Simulation summary

Task: estimate the GGA-PBEsol result for Ba2Pt (space group P-3m1).
Answer: ρ(300 K) for 8 nm × 8 nm wire 54.4 micro-ohm cm

Task: estimate the GGA-PBEsol result for ThGeS (space group No. 139).
Answer: ρ(300 K) for 8 nm × 8 nm wire 31.5 micro-ohm cm

Task: estimate the GGA-PBEsol result for Zn2PtNi (space group No. 123).
Answer: ρ(300 K) for 8 nm × 8 nm wire 13.9 micro-ohm cm

Q: What does GGA-PBEsol give for Pd2InSb (space group P-6m2)?
A: The ρ(300 K) for 8 nm × 8 nm wire is 19.8 micro-ohm cm.

Q: What does GGA-PBEsol give for NbSiSb (space group No. 129)?
A: The ρ(300 K) for 8 nm × 8 nm wire is 60.5 micro-ohm cm.

Task: estimate the GGA-PBEsol result for AuBaSi (space group No. 187).
Answer: ρ(300 K) for 8 nm × 8 nm wire 40.8 micro-ohm cm

Task: estimate the GGA-PBEsol result for Al2Cu2YLi (space group No. 65).
Answer: ρ(300 K) for 8 nm × 8 nm wire 23.2 micro-ohm cm

Task: estimate the GGA-PBEsol result for LaPdP (space group P63/mmc).
Answer: ρ(300 K) for 8 nm × 8 nm wire 80.1 micro-ohm cm

Task: estimate the GGA-PBEsol result for ThSbTe (space group No. 129).
Answer: ρ(300 K) for 8 nm × 8 nm wire 33.6 micro-ohm cm

Task: estimate the GGA-PBEsol result for RhRuLaSi2 (space group No. 119).
Answer: ρ(300 K) for 8 nm × 8 nm wire 18.2 micro-ohm cm

Task: estimate the GGA-PBEsol result for Sn4YYb (space group No. 38).
Answer: ρ(300 K) for 8 nm × 8 nm wire 25.1 micro-ohm cm

Task: estimate the GGA-PBEsol result for Hf2TlC (space group P63/mmc).
Answer: ρ(300 K) for 8 nm × 8 nm wire 18.9 micro-ohm cm

Q: What does GGA-PBEsol give for gamma-CuTi?
A: The ρ(300 K) for 8 nm × 8 nm wire is 25.8 micro-ohm cm.

Q: What does GGA-PBEsol give for TlCa2N (space group No. 63)?
A: The ρ(300 K) for 8 nm × 8 nm wire is 56.0 micro-ohm cm.

Task: estimate the GGA-PBEsol result for CaScNb2N4 (space group P-3m1).
Answer: ρ(300 K) for 8 nm × 8 nm wire 56.7 micro-ohm cm

Task: estimate the GGA-PBEsol result for Ag5Pd4Pr (space group No. 123).
Answer: ρ(300 K) for 8 nm × 8 nm wire 19.5 micro-ohm cm